DFT results

According to binary-encounter-Bethe (BEB) theory on Hartree-Fock orbitals with an ωB97M-V threshold, gaseous SiF2(OH)2 (name: difluorodihydroxysilane) (remark: not checked against measurements) has a total electron-impact ionization cross section Q_ion(15 eV) of 0.0911 Å², a total electron-impact ionization cross section Q_ion(20 eV) of 0.839 Å², a total electron-impact ionization cross section Q_ion(30 eV) of 3.11 Å², a total electron-impact ionization cross section Q_ion(50 eV) of 5.63 Å², a total electron-impact ionization cross section Q_ion(70 eV) of 6.70 Å² and a total electron-impact ionization cross section Q_ion(100 eV) of 7.17 Å².
According to binary-encounter-Bethe (BEB) theory on Hartree-Fock orbitals with an ωB97M-V threshold, gaseous NbF4Cl (name: chlorotetrafluoroniobium) (remark: not checked against measurements; Hartree-Fock's electronic state may differ from DFT's) has a total electron-impact ionization cross section Q_ion(15 eV) of 0.183 Å², a total electron-impact ionization cross section Q_ion(20 eV) of 1.24 Å², a total electron-impact ionization cross section Q_ion(30 eV) of 4.23 Å², a total electron-impact ionization cross section Q_ion(50 eV) of 7.41 Å², a total electron-impact ionization cross section Q_ion(70 eV) of 8.74 Å² and a total electron-impact ionization cross section Q_ion(100 eV) of 9.33 Å².
According to binary-encounter-Bethe (BEB) theory on Hartree-Fock orbitals with an ωB97M-V threshold, gaseous NF2 (name: nitrogen difluoride) (remark: not checked against measurements) has a total electron-impact ionization cross section Q_ion(15 eV) of 0.0690 Å², a total electron-impact ionization cross section Q_ion(20 eV) of 0.311 Å², a total electron-impact ionization cross section Q_ion(30 eV) of 1.26 Å², a total electron-impact ionization cross section Q_ion(50 eV) of 2.52 Å², a total electron-impact ionization cross section Q_ion(70 eV) of 3.12 Å² and a total electron-impact ionization cross section Q_ion(100 eV) of 3.44 Å².
At the binary-encounter-Bethe (BEB) theory on Hartree-Fock orbitals with an ωB97M-V threshold level, gaseous InF2Cl (name: chlorodifluoroindium) (remark: not checked against measurements) shows a total electron-impact ionization cross section Q_ion(15 eV) of 0.356 Å², a total electron-impact ionization cross section Q_ion(20 eV) of 1.76 Å², a total electron-impact ionization cross section Q_ion(30 eV) of 4.14 Å², a total electron-impact ionization cross section Q_ion(50 eV) of 6.71 Å², a total electron-impact ionization cross section Q_ion(70 eV) of 7.67 Å² and a total electron-impact ionization cross section Q_ion(100 eV) of 7.98 Å².